First-principles data

Crystal; Symmetry; System; Method; Remark; Result
Ni-site Mo at the Σ11 symmetric tilt grain boundary with (113) boundary plane and [1-10] tilt axis in fluorite NiSi₂; -; solute coverage of one atom per 0.72 nm²; DFT (r2SCAN); "not checked against measurements; the cut leaves faces that lie above the crystal's plain ones"; "Rice-Wang change in work of separation per solute atom, solute left in its as-cleaved position (negative if embrittling) 0.93 eV; Δ(2γ_int), solute left at its as-cleaved site 0.21 J/m²; surface binding energy of the solute with respect to a substitutional site in bulk NiSi₂, solute left in place on cleavage, negative for binding 0.22 eV"
cubic ordered Ga₀.₈₇₅Al₀.₁₂₅As; F-43m; nitrogen at an interstitial site, ordered phase of the alloy; hybrid DFT (HSE06); "a lower state may be missing; this method missed its lab check"; "highest stable charge state 0.00 e; minimum stable charge q_min -1 e"
clean monoclinic ZrO₂(-111) surface; -; "C atom (bonded to 3 H and Ga; one of 2 alike) of intact adsorbed GaMe3, coverage = 0.75/nm2"; HSE06 ΔSCF on r2SCAN+rVV10 geometries; its lab check passed, but had no case like this; C 1s core-level binding energy (CLBE, from the surface's pre-adsorption vacuum level, aligned to one measured peak) 288.57 eV
perovskite-type BaZrO₃ incorporating 1 Sc on the Zr sublattice and 1 H in the interstices per 8 formula units; -; minimum-energy configuration among those sampled, fully optimized, Pm symmetry, a ≤ b ≤ c in pseudocubic notation, monodomain, clamped-cell response at 0 K; DFT (PBEsol); the same calculation in r2SCAN+rVV10 missed its lab check; "average static permittivity ⟨εs⟩ 48.5; static relative permittivity along the a axis 46.2; zero-frequency dielectric constant for E ∥ b 53.7; static permittivity parallel to the c axis 45.7"
bimolecular gas-phase exchange Ta(CH₃O)₅ + SiH₂Cl₂ → Ta(CH₃O)₄Cl + SiH₂ClOCH₃; -; -; r2SCAN-D4//ωB97X-D3(BJ); not checked against measurements; ΔH_rxn at 298 K -46.2 kJ/mol
wurtzite GaN; P6₃mc; cadmium-on-gallium substitution complexed with a phosphorus-on-nitrogen substitution, charge 0, spin 1/2, about Cs symmetry, nucleus: Ga with 4 N at 1.92 to 1.96 Å, 5.04 Å from the atom with the most spin, mean of 2 alike; DD-PBE0 on HSE06 geometries; -; "⁶⁹Ga nuclear quadrupole coupling eQV_zz/h 8.88 MHz; atomic spin population (Voronoi partitioning) 0.004 electrons"
LiF(100); -; reaction Li* + F* + CF3COOH(g) → Li(CF3COO)* + HF(g) at a top Li atom (originally bonded to 5 F), in-plane supercell area: 1.18 nm2; HSE06-D3(BJ)//r2SCAN+rVV10; not checked against measurements; ΔE_uptake of the ligand 0.19 eV
clean iridium (111) surface; -; reaction CoCp2 → Co(C5H5)* + C5H5* (dissociative adsorption), 1.02 nm² simulation cell; RPBE//r2SCAN+rVV10; not checked against measurements; "adsorption energy of the reactant before it reacts (negative values mean binding) -0.43 eV; E(product) − E(separated reactants) -1.38 eV; energy of reaction from isolated reactants to product, at the best site identified -1.51 eV"
LaAlO₃ (amorphous); -; reaction Al-O + NH3 → Al-NH2 + H-O of one molecule with one Al-O bond, at a representative 1.79 Å Al–O bond, with the attacked Al coordinated by 4 O, and the leaving O by 2 Al and 1 La at 93° and 126° to that bond; r2SCAN+rVV10; "not checked against measurements; a learned potential made the glass; other bonds change too; the search is unsure in glasses with a metal; includes a lasting rearrangement of the glass"; pre-reactive complex energy relative to the separated reactants (free molecule and empty glass) 0.98 eV
hydroxylated bixbyite In2O3(111), with 3.4 bridging OH per nm²; -; band of the O-H stretch of weakly hydrogen-bonded OH bonded to three In (one mode per cell) at the reacting site after the step O-H* + HfCl4 → O-HfCl3* + HCl, 1.8 nm² cell; rev-vdW-DF2; the product may have lower forms; average interatomic distance in the bonds that stretch 0.983 angstrom
diamond-cubic Ge; Fd-3m; Cr on Ge's site, at the measured lattice, charge 0, spin 1, about Td symmetry, nucleus: Cr with 4 Ge at 2.47 to 2.48 Å, part of the defect and with the most spin; hybrid DFT (HSE06); "transition-metal guests' couplings missed their lab check; may be spin-contaminated; the orbital term is left out, and may be large"; "isotropic component of the chromium-53 hyperfine tensor 12.6 MHz; chromium-53 anisotropic hyperfine coupling T (A∥ = a_iso + 2T) 0.00 MHz"
amorphous Al2O3 between TaN(001) electrodes; -; "Al atom (bonded to 3 O at 1.85 to 1.90 Å and 1 Ta at 2.71 Å; 2.4 Å into the amorphous Al2O3 from the electrode's outer plane) in a stack"; r2SCAN ΔSCF; "atoms' shifts narrowly missed their lab check; one small model of the interface; the stack has a lower, rebuilt form; the shift's zero is unsure by a few tenths of an eV; the frozen core made Al's shifts 12% off in test molecules"; aluminum 2p binding energy minus its average over the amorphous Al₂O₃ region 3 to 5.5 Å away from the metal -1.43 eV
reaction Mo((CH3)3CN)2(N(CH3)2)2(g) + Si2H6(g) → MoSi2(s) + 2 (CH3)3CNH2(g) + 2 CH3NCH2(g) + 2 H2(g); -; -; optB88-vdW//rev-vdW-DF2; this method missed its lab check, putting depositions too far uphill; "ΔE_elec of reaction -0.33 eV; free energy of reaction, ΔGr, at 200 °C and a partial pressure of 1 bar for each gas -2.82 eV; free energy of reaction, ΔGr, at 300 °C and a partial pressure of 1 bar for each gas -3.33 eV; free energy of reaction, ΔGr, at 400 °C and a partial pressure of 1 bar for each gas -3.83 eV"
the reaction SiH* → H* + Si* on Ru(0001) precovered with 11.8 F per nm²; -; 1.02 nm² cell; RPBE//rev-vdW-DF2; only an estimate, as no saddle converged; reverse barrier referenced to the products adsorbed separately 0.84 eV
amorphous phase of In-Ga-Zn-O with 2:3:1 cation stoichiometry; -; "O atom (bonded to 3 In and 1 Ga; 3.52 Å from the defect) at an O vacancy holding one H (charge -1; as H on metal; the missing O was bonded to 1 In and 2 Ga; nearest metals In at 1.8 Å, Ga at 1.8 Å, Ga at 2.4 Å, Zn at 2.8 Å and In at 2.9 Å)"; DFT (r2SCAN); "such values missed their lab check; a learned potential made the glass; metals trap two of the electrons, and in HSE06 such forms are almost never as stable as charge +1"; "¹⁷O QCC (C_Q) 2.69 MHz; electric field gradient asymmetry parameter 0.79"
gaseous S(NH2)2; -; name: diamidosulfur; binary-encounter-Bethe (BEB) theory on G0W0 levels//ωB97X-D3(BJ); this method missed its lab check; total electron ionization (EI) cross-section maximum 9.56 Å²
a single Ag adatom on bare CoSi2(111), ending in a Si-Co-Si trilayer; -; -; RPBE; the same calculation in r2SCAN+rVV10 missed its lab check on metal adatoms; Eb of the adatom relative to the free atom (negative = bound) -2.376 eV
Ta-site Zn in amorphous Ta₅₀C₂₅N₂₅; -; averaged over sites; DFT (r2SCAN); "not checked against measurements; a learned potential made the glass"; formation energy of the substitutional atom, bulk Zn and Ta references 2.03 eV
ordered Hf₀.₅Zr₀.₅O₂; Pc; gold-on-hafnium substitution, polar orthorhombic phase, Hf and Zr in alternate (001) planes, charge -2, spin 1/2, about C1 symmetry, nucleus: O with 1 Hf at 2.14 Å, 2 Zr at 2.15 to 2.23 Å and 1 Au at 2.24 Å, 2.24 Å from the atom with the most spin; hybrid DFT (HSE06); -; "principal component of A(¹⁷O) with the smallest absolute value -39.0 MHz; ¹⁷O HFC principal value Aii (second largest in magnitude) -39.1 MHz; largest-magnitude principal value of the ¹⁷O hyperfine tensor -83.9 MHz; core contribution to the ¹⁷O Fermi contact term 12.0 MHz"
a Si vacancy near the interface of SiO2 on 4H-SiC(1-100); -; 2.8 Å into the 4H-SiC from interface 1, at a site bonded to 4 C, Fermi level at the VBM of 4H-SiC, against Si; DFT (r2SCAN); "one site in one model; not checked against measurements"; "formation energy, charge state -1 8.50 eV; formation energy, charge state -2 10.38 eV; formation energy, charge state -3 12.91 eV; formation energy, charge state -4 16.04 eV"
wurtzite AlN with Mg on 25% of the cation sites and Zr on 25% of the cation sites, with the dopants filling whole columns along c; -; stress-free, Al24Mg12Zr12N48 cell, uniform polarization reversal through the layered hexagonal structure; r2SCAN+rVV10; -; "average anion displacement during polarization switching, measured against the cations 0.941 angstrom; effective charge per anion over the polarization reversal path -2.95 e"
freestanding (-111)-oriented monoclinic ZrO₂ (P21/c) thin film with a thickness of 6 cation layers; -; 2 H₂O on each face, 2 Al_Zr + 1 V_O per 44 Å² cell, dopants mid-film; r2SCAN+rVV10; "not checked against measurements; sensitive to the arrangement of H; the k-mesh can miss a band edge"; "E_vac − E_VBM averaged over both surfaces 6.50 eV; electron affinity E_vac − EC (avg. of both sides) 2.25 eV; computed band-gap energy (counting any surface states) 4.25 eV"
cleavage of the Ge–Si bond by aqueous F⁻ in the Ge(SiH₃)(OH)F-SiH₃ cluster model of SiGe; -; explicit solvation by 3 further H2O, 1 mol dm⁻³ etchant, by an associative mechanism; PBE0-D3(BJ)/SMD//B3LYP-D4; this method missed its lab check; "Gibbs free energy of the reactant complex relative to the separated reactants at 25 °C 22.6 kJ/mol; Gibbs free energy of the first intermediate (adduct) relative to the separated reactants at 25 °C 20.5 kJ/mol; ΔG‡_TS2 vs. infinitely separated reactants, Ge-O formation with Ge-Si scission, 25 °C 134.6 kJ/mol; ΔG of the second intermediate vs. separated reactants (bond broken, new group bound to the center, 25 °C) 127.4 kJ/mol; ΔG(TS3, H transfer) vs. separated reactants at 25 °C 126.7 kJ/mol; G(product complex) − G(separated reactants) at 25 °C -1.7 kJ/mol"
β-Ga₂O₃; C2/m; aluminum-on-gallium substitution complexed with a magnesium-on-gallium substitution, charge -1, on the Ga site with 6 O at 1.94 to 2.08 Å, atom: Al with 6 O at 1.83 to 2.04 Å, part of the defect; r2SCAN ΔSCF; such values missed their lab check, which had only other elements; "Al 2p BE shift referenced to the aluminum-on-gallium defect with charge 0 -0.52 eV; initial-state component of the Al 2p XPS chemical shift, referenced to aluminum substituting for gallium in the 0 charge state -0.53 eV; Al 2p XPS shift due to final-state effects (referenced to aluminum substituting for gallium in the 0 charge state) 0.01 eV"
α-Al2O3; R-3c; C on O's site next to La on Al's site, in its lowest form at each charge; DFT (r2SCAN); not checked against measurements; "algebraically smallest eigenvalue of Pij, the elastic dipole tensor, in the 0 charge state (positive if the crystal expands) 29.0 eV; middle principal value of the elastic dipole tensor Pij at q = 0 (positive = expands the crystal) 31.5 eV; P1 in the 0 charge state (elastic dipole principal values ordered P1 ≥ P2 ≥ P3, positive for dilatation of the crystal) 46.8 eV"
interstitial O near the a-HfO₂/a-InGa₃Zn₂O₈ interface; -; 1.1 Å into amorphous InGa₃Zn₂O₈ from interface 1, bonded to 1 Hf + 1 O at charge +2 and to 1 Ga + 1 Hf + 1 In at charge -2; DFT (r2SCAN); "one site in one model; a metastable level in HSE06; the glass itself may hold the carrier; includes a wider rearrangement of the stack; not converged with the cell's size; the same calculation in HSE06 missed its lab check"; "0/-1 CTL referenced to the VBM of amorphous InGa₃Zn₂O₈ 1.17 eV; -1/-2 CTL referenced to the VBM of amorphous InGa₃Zn₂O₈ 0.42 eV"
gaseous W(CO)4(OH2); -; name: aquatetracarbonyltungsten; binary-encounter-Bethe (BEB) theory on G0W0 levels//ωB97X-D3(BJ); not checked against measurements; "Maxwellian EII rate coefficient at kT_e = 2 eV 1.6e-15 m³/s; Maxwellian EII rate coefficient at kT_e = 3 eV 8.1e-15 m³/s; Maxwellian EII rate coefficient at kT_e = 5 eV 3.7e-14 m³/s; Maxwellian EII rate coefficient at kT_e = 10 eV 1.6e-13 m³/s"
hexagonal La₂O₃; -; hafnium-on-lanthanum substitution complexed with a nitrogen-on-oxygen substitution, charge -2, at a 4-fold site of O, C1 but nearly Cs symmetry, local vibrational mode: the 2nd highest of 2, mainly a stretch of Hf-N; DFT (r2SCAN); "its lab check passed, but had no case like this; may lie within the host's longitudinal optical band"; harmonic ¹⁴N → ¹⁵N isotope shift for the defect N atom -3.6 1/cm
amorphous phase of In-Ga-Zn-O with 1:3:2 cation stoichiometry; -; Ga atom (bonded to 4 O at 1.81 to 1.88 Å) (the 2nd highest in coupling of 3 such), quenched, defect-free, sample ID 6; LAK on r2SCAN geometries; "such values missed their lab check; a learned potential made the glass"; ⁷¹Ga quadrupole coupling C_Q (eQV_zz/h) 15.3 MHz
AlN; P63mc; ordered alloy with C on 1 of 8 Al sites, wurtzite structure, neutral Al7CN8 cell of symmetry Cm, in shear on (10-10) along [-12-10], other stresses relaxed; RPBE; the cell distorts with no load, and only one orientation of that was followed; "shear stress (true) at 1.4% applied shear strain 1.33 GPa; shear stress (true) at 3.5% applied shear strain 3.29 GPa; shear stress (true) at 7% applied shear strain 6.35 GPa; shear stress (true) at 10.5% applied shear strain 9.02 GPa; shear stress (true) at 14% applied shear strain 11.1 GPa; shear stress (true) at 17.5% applied shear strain 12.5 GPa"
amorphous In-Ga oxide (In:Ga = 3:1); -; O atom (neighbours In at 2.05 Å (which has 5 O), In at 2.06 Å (5 O), In at 2.10 Å (6 O)), defect-free, quenched sample 7, 1 eV broadening, energy scale calibrated to ZnO's measured peak; r2SCAN with half a core hole; "not checked against measurements; a learned potential made the glass"; "O K-edge absorption intensity at the top of peak 1 of 3 (as a cross section) 1.05 Mb; O K-edge absorption cross section at the 2nd of 3 peaks 0.93 Mb; O K-edge absorption cross section at the 3rd of 3 peaks 0.45 Mb"
otherwise H-passivated (110) surface of Si; -; band of the umbrella of CH3 bonded to Ga (2 modes per cell) at the reacting site after the step Ga(CH3)3(g) → Ga(CH3)2* + CH3* (at two bonded surface atoms (bare Si and bare Si)), slab model with a cell area of 1.3 nm²; r2SCAN+rVV10; the product may have lower forms; "lowest harmonic frequency in the band 1195 1/cm; maximum harmonic wavenumber among the band's modes 1201 1/cm"